Q: What does RPBE give for the (11-20) facet of Mn5Ge3B (P6_3/mcm) (slab: large)?
A: The adsorption energy of atomic carbon at the GGA-RPBE level is 1.94 eV, the adsorption energy of atomic oxygen at the GGA-RPBE level is -0.25 eV and the ΔE_C* − ΔE_O* (RPBE) is 2.19 eV.

Q: What does RPBE give for the (0001) facet of InPd8B (R-3)?
A: The adsorption energy of atomic carbon at the GGA-RPBE level is 2.64 eV, the DFT-RPBE CH3 adsorption energy is 1.08 eV and the E_ads(C) − E_ads(CH3) (RPBE) is 1.56 eV.

Task: estimate the RPBE result for the (0001) facet of AuAgPt4 (P3m1).
Answer: adsorption energy of atomic carbon at the GGA-RPBE level 4.84 eV, DFT-RPBE CH3 adsorption energy 1.30 eV and E_ads(C) − E_ads(CH3) (RPBE) 3.53 eV

Task: estimate the RPBE result for the (0001) facet of Ga10Pt2Ni3 (R-3m).
Answer: adsorption energy of atomic carbon at the GGA-RPBE level 4.13 eV, DFT-RPBE CH3 adsorption energy 0.76 eV and E_ads(C) − E_ads(CH3) (RPBE) 3.37 eV

Task: estimate the RPBE result for the (100) surface of Er10ZrCoNi7Bi11 (P1).
Answer: adsorption energy of atomic carbon at the GGA-RPBE level 3.12 eV

Task: estimate the RPBE result for the (12-31) facet of Ni12Mg2P7 (P-6).
Answer: adsorption energy of atomic carbon at the GGA-RPBE level 2.80 eV, adsorption energy of atomic oxygen at the GGA-RPBE level -0.28 eV and ΔE_C* − ΔE_O* (RPBE) 3.08 eV

Task: estimate the RPBE result for the (110) facet of Rh3Th3Sb4 (I-43d).
Answer: adsorption energy of atomic carbon at the GGA-RPBE level 2.94 eV

Task: estimate the RPBE result for the (0001) facet of IrMg2Li3 (R-3m).
Answer: adsorption energy of atomic carbon at the GGA-RPBE level 2.26 eV

Task: estimate the RPBE result for the (001) surface of Li3IrPd4Cd4In4 (P4/mmm) (remark: relaxed again to a volume 8% larger than its try's).
Answer: adsorption energy of atomic carbon at the GGA-RPBE level 3.90 eV

Task: estimate the RPBE result for the (001) surface of CoSnIrTe2S (P21).
Answer: adsorption energy of atomic carbon at the GGA-RPBE level 3.58 eV

Task: estimate the RPBE result for the (21-2) facet of Ga2Au2Cu7Pt4Ir (P2/m).
Answer: adsorption energy of atomic carbon at the GGA-RPBE level 2.46 eV

Q: What does RPBE give for the (101) facet of NiYGe (Pnma)?
A: The adsorption energy of atomic carbon at the GGA-RPBE level is 2.52 eV.

Q: What does RPBE give for the (112) surface of WNi3 (I4/mmm) (slab: large)?
A: The adsorption energy of atomic carbon at the GGA-RPBE level is 2.13 eV, the adsorption energy of atomic oxygen at the GGA-RPBE level is -1.21 eV and the ΔE_C* − ΔE_O* (RPBE) is 3.33 eV.

Q: What does RPBE give for the (010) surface of CaNiGa2 (Cmcm) (slab: large)?
A: The adsorption energy of atomic carbon at the GGA-RPBE level is 3.22 eV, the DFT-RPBE CO adsorption energy is -1.00 eV and the E_ads(C) − E_ads(CO) (RPBE) is 4.22 eV.

Q: What does RPBE give for the (100) facet of Sn2IrSi (P2_1/c) (slab: large)?
A: The adsorption energy of atomic carbon at the GGA-RPBE level is 4.11 eV, the DFT-RPBE CH3 adsorption energy is 0.84 eV and the E_ads(C) − E_ads(CH3) (RPBE) is 3.27 eV.

Task: estimate the RPBE result for the (110) facet of NiCoMnGe (F-43m) (slab: large).
Answer: adsorption energy of atomic carbon at the GGA-RPBE level 1.86 eV, adsorption energy of atomic oxygen at the GGA-RPBE level -0.21 eV and ΔE_C* − ΔE_O* (RPBE) 2.07 eV

Q: What does RPBE give for the (112) facet of ZnCuNi2 (P4/mmm) (slab: large)?
A: The adsorption energy of atomic carbon at the GGA-RPBE level is 1.74 eV, the adsorption energy of atomic oxygen at the GGA-RPBE level is 0.06 eV and the ΔE_C* − ΔE_O* (RPBE) is 1.68 eV.

Q: What does RPBE give for the (10-11) facet of AlNiCo3Si3 (R3)?
A: The adsorption energy of atomic carbon at the GGA-RPBE level is 2.61 eV.

Task: estimate the RPBE result for the (001) surface of Co2Te2BrCl (Pmm2).
Answer: adsorption energy of atomic carbon at the GGA-RPBE level 3.90 eV

Q: What does RPBE give for the (001) facet of Zn3Pd3IrLi (Cmme)?
A: The adsorption energy of atomic carbon at the GGA-RPBE level is 2.70 eV.

Task: estimate the RPBE result for the (001) surface of Mo10Ru15Ir14Zn21 (C2/m).
Answer: adsorption energy of atomic carbon at the GGA-RPBE level 3.05 eV

Task: estimate the RPBE result for the (001) surface of Rh5In6 (Immm).
Answer: adsorption energy of atomic carbon at the GGA-RPBE level 3.21 eV, DFT-RPBE CH3 adsorption energy 1.13 eV and E_ads(C) − E_ads(CH3) (RPBE) 2.08 eV

Task: estimate the RPBE result for the (10-10) facet of Fe3Si (P6_3/mmc).
Answer: adsorption energy of atomic carbon at the GGA-RPBE level 1.88 eV, adsorption energy of atomic oxygen at the GGA-RPBE level 0.11 eV and ΔE_C* − ΔE_O* (RPBE) 1.77 eV

Q: What does RPBE give for the (0001) facet of CuRh3H (P-3m1)?
A: The adsorption energy of atomic carbon at the GGA-RPBE level is 1.58 eV.